- PdSeS (Pca2$_1$, orthorhombic): DFT-PBEsol E$_f$ -0.30 eV per atom